Calculated properties

Mg₂Na₂Si₂O₇ in #162 was studied in DFT (PBEsol) (remark: doubtful: two programs disagree under PBEsol), where its lowest Γ-point phonon frequency excluding acoustic modes (imaginary reported as negative) equals 17.94 1/cm.
Within rMS-RPBEl, TaAlW2 in Fm-3m is found to have a V/N of 16 Å³ per atom.
Within SCAN+rVV10, ZnPt₄La in #65 is found to have a formation energy per atom of -1.0 eV atom⁻¹.
Within MACE-MPA-0 (machine-learned potential), IrSi₂ in #58 is found to have a lowest Γ-point phonon frequency excluding acoustic modes (imaginary reported as negative) of 58.50 1/cm.
Within rMS-RPBEl, Mg₂SeTe in #156 is found to have a calculated band gap Eg of 2.3 eV.
Within optB88-vdW, hexagonal-diamond Ge in P63/mmc (-1.2% biaxial strain in the (11-20) plane) is found to have a lowest Γ-point phonon frequency excluding acoustic modes (imaginary reported as negative) of 47.47 1/cm.
Ga₂Cu₂STe₃ in #5 was studied in r²SCAN+SOC, where its V/N equals 25 Å³ per atom.
CuCdOS in #129 (biaxial ε∥ = -1.5%, (100) plane) was studied in DFT (PBEsol) (remark: without LO-TO splitting), where its highest Γ-point phonon frequency equals 593 1/cm.
InScN₂ in #12 was studied in mBEEF, where its V/N equals 12 Å³ per atom.
Rb₂KP in #225 was studied in DFT (PBEsol), where its formation energy per atom equals -0.1 eV atom⁻¹.
Within SevenNet-0 (machine-learned potential), Cu₂V₂TiTa₃ in #25 is found to have a formation energy per atom of 0.1 eV atom⁻¹.
Al₆P₅As in #156 was studied in GFN1-xTB (tight binding), where its incompressibility equals 69 GPa.